Computed values

At the PBE0-D3(BJ)/SMD//B3LYP-D4 level, OH⁻-mediated Si–N bond scission in the SiCN model cluster Si(NH2)3-NHSi(CH3)3 in water (3 further explicit waters, etchant at 1 mol/L, associative path) (remark: this method missed its lab check; ωB97M-V's Si-N barriers are far below those from measured etch rates) shows a Δ‡G at 25 °C (greatest increase from the reactants or any preceding local minimum) of 76.4 kJ/mol and a common logarithm of the transition-state theory (TST) rate per bond per second in 1 molar etchant at 25 °C of -0.6.

According to r2SCAN-D4/SMD//B3LYP-D4, the aqueous cleavage of the Si-N bond of Si(OH)-NH at a corner of the cage Si4(NH)6, whose other corners bear H (a cluster model of silicon nitride) by HF (3 further explicit waters, etchant at 1 mol/L, associative path) (remark: this method missed its lab check; ωB97M-V's Si-N barriers are far below those from measured etch rates) has a Δ‡G at 25 °C (greatest increase from the reactants or any preceding local minimum) of 19.8 kJ/mol and a common logarithm of the transition-state theory (TST) rate per bond per second in 1 molar etchant at 25 °C of 9.3.

According to PBE0-D3(BJ)/SMD//B3LYP-D4, the Si-N cleavage reaction in the SiN_x wet etch by aqueous H3PO4 (model cluster SiF3-NH2) (3 further explicit waters, etchant at 1 mol/L, an alternative to the lowest path found, associative path) (remark: this method missed its lab check; rough, as a constrained structure stands in for a saddle; ωB97M-V's Si-N barriers are far below those from measured etch rates) has a Δ‡G at 25 °C (greatest increase from the reactants or any preceding local minimum) of 76.2 kJ/mol.

At the DLPNO-CCSD(T)/CBS//B3LYP-D4 plus ωB97M-V/SMD solvation level, Ge–Ge scission by F⁻ in aqueous media (germanium modeled as the GeH2(GeH3)–GeH3 cluster) (3 further explicit waters, etchant at 1 mol/L, direct path with no adduct) (remark: this method missed its lab check; ωB97M-V's barriers for Ge and SiGe are far above those from measured etch rates) shows a Δ‡G at 25 °C (greatest increase from the reactants or any preceding local minimum) of 178.8 kJ/mol and a common logarithm of the transition-state theory (TST) rate per bond per second in 1 molar etchant at 25 °C of -18.5.

At the ωB97M-V/C-PCM//B3LYP-D4 level, the aqueous B(OH)2-OSi(OH)3 + H2O reaction with HF assistance (B-O cleavage, borosilicate glass cluster model) (3 further explicit waters, etchant at 1 mol/L, associative path) (remark: this method missed its lab check) shows a Δ‡G at 25 °C (greatest increase from the reactants or any preceding local minimum) of 65.2 kJ/mol and a common logarithm of the transition-state theory (TST) rate per bond per second in 1 molar etchant at 25 °C of 1.4.

According to r2SCAN-D4/SMD//B3LYP-D4, the aqueous cleavage of the Si-O bond of Si(OH)3-OSiH3 (a cluster model of SiO2) by water (helped by NH4⁺) (3 further explicit waters, etchant at 1 mol/L, an alternative to the lowest path found, associative path) (remark: this method missed its lab check) has a Δ‡G at 25 °C (greatest increase from the reactants or any preceding local minimum) of 74.9 kJ/mol.

At the r2SCAN-D4/SMD//B3LYP-D4 level, the Si-O hydrolysis step in acidic wet etching of SiO2 (modeled by the SiF3-OSi(OSiH3)3 cluster) with aqueous H3O⁺ (3 further explicit waters, etchant at 1 mol/L, associative path) (remark: this method missed its lab check; probably too high, as the hydronium must stay beside the bond) shows a Δ‡G at 25 °C (greatest increase from the reactants or any preceding local minimum) of 63.7 kJ/mol and a common logarithm of the transition-state theory (TST) rate per bond per second in 1 molar etchant at 25 °C of 1.6.

At the ωB97M-V/C-PCM//B3LYP-D4 level, the aqueous cleavage of the Si-O bond of Si(OSiH3)2(OH)-OSiH3 (a cluster model of SiO2) by water (helped by HF) (3 further explicit waters, etchant at 1 mol/L, associative path) (remark: this method missed its lab check) shows a Δ‡G at 25 °C (greatest increase from the reactants or any preceding local minimum) of 96.0 kJ/mol and a common logarithm of the transition-state theory (TST) rate per bond per second in 1 molar etchant at 25 °C of -4.0.

According to ωB97M-V/SMD//B3LYP-D4, Ge-H bond cleavage in Ge(SiH3)F2-H (SiGe cluster model) by aqueous OH⁻ (3 further explicit waters, etchant at 1 mol/L, an alternative to the lowest path found, associative path) (remark: this method missed its lab check; rough, as a constrained structure stands in for a saddle; ωB97M-V's barriers for Ge and SiGe are far above those from measured etch rates) has a Δ‡G at 25 °C (greatest increase from the reactants or any preceding local minimum) of 137.8 kJ/mol.

At the r2SCAN-D4/SMD//B3LYP-D4 level, the H2SO4-aided reaction of Si(NHSiH3)2(OH)-NHSiH3 (SiN cluster model) with liquid water to break the Si-N bond (3 further explicit waters, etchant at 1 mol/L, its parts already together, associative path) (remark: this method missed its lab check; ωB97M-V's Si-N barriers are far below those from measured etch rates) shows a Δ‡G at 25 °C (greatest increase from the reactants or any preceding local minimum) of 37.1 kJ/mol and a log10 of the Eyring rate constant per bond (s⁻¹) at 25 °C and 1 M preassociated etchant of 6.3.

According to LC-ωPBE-D3(BJ)/SMD//B3LYP-D4, the breaking of the boron–oxygen bond of B(OH)F–OSi(OH)3, a molecular model of borosilicate glass, by HF together with the H3O⁺ ion in water (3 further explicit waters, etchant at 1 mol/L, its parts already together, an alternative to the lowest path found, associative path) (remark: this method missed its lab check; rough, as a constrained structure stands in for a saddle) has a Δ‡G at 25 °C (greatest increase from the reactants or any preceding local minimum) of 51.6 kJ/mol.

At the ωB97M-V/C-PCM//B3LYP-D4 level, Si–O bond cleavage by aqueous F⁻ in the low-k organosilicate cluster model Si(CH3)(OH)2-OSi(OH)3 (3 further explicit waters, etchant at 1 mol/L, associative path) (remark: this method missed its lab check) shows a Δ‡G at 25 °C (greatest increase from the reactants or any preceding local minimum) of 62.1 kJ/mol and a common logarithm of the transition-state theory (TST) rate per bond per second in 1 molar etchant at 25 °C of 1.9.

At the ωB97M-V/SMD//B3LYP-D4 level, the aqueous cleavage of the Si-C bond of Si(OH)3-C2H5 (a cluster model of a low-k film, as made or after a plasma) by HF (3 further explicit waters, etchant at 1 mol/L, associative path) (remark: this method missed its lab check) shows a Δ‡G at 25 °C (greatest increase from the reactants or any preceding local minimum) of 161.6 kJ/mol, a common logarithm of the transition-state theory (TST) rate per bond per second in 1 molar etchant at 25 °C of -15.5 and a log_10 of the per-bond second-order Eyring rate constant (M⁻¹ s⁻¹) at 25 °C in the dilute limit of -15.5.

At the DLPNO-CCSD(T)/CBS//B3LYP-D4 plus ωB97M-V/SMD solvation level, Si-Si bond cleavage in Si(SiH3)2(OH)-SiH3 (a cluster model of silicon) by HF in aqueous solution (2 further explicit waters, etchant at 1 mol/L, an alternative to the lowest path found, associative path) (remark: this method missed its lab check) shows a Δ‡G at 25 °C (greatest increase from the reactants or any preceding local minimum) of 128.7 kJ/mol.

According to PBE0-D3(BJ)/SMD//B3LYP-D4, the aqueous cleavage of the Si-Si bond of Si(SiH3)F2-SiH3 (a cluster model of silicon) by HF with acetic acid (3 further explicit waters, etchant at 1 mol/L, its parts already together, associative path) (remark: this method missed its lab check; rough, as its top isn't a saddle; B3LYP-D4 and ωB97M-V disagree, so the saddle may be misplaced) has a Δ‡G at 25 °C (greatest increase from the reactants or any preceding local minimum) of 79.5 kJ/mol and a log10 of the Eyring rate constant per bond (s⁻¹) at 25 °C and 1 M preassociated etchant of -1.1.

According to ωB97M-V/SMD//B3LYP-D4, germanium–hydrogen bond scission in Ge(OH)3-H on reaction with OH⁻ under aqueous conditions (3 further explicit waters, etchant at 1 mol/L, an alternative to the lowest path found, associative path) (remark: this method missed its lab check; ωB97M-V's barriers for Ge and SiGe are far above those from measured etch rates) has a Δ‡G at 25 °C (greatest increase from the reactants or any preceding local minimum) of 110.1 kJ/mol.